Compound & Space group & System & Method & Remark & me* [mₑ] \\
\hline
ordered BiScSe2Te0.25S0.75 & No. 6 & constrained to the Bi4As4Se8TeS3 lattice & r²SCAN+D3(BJ) & doubtful & 1.14 \\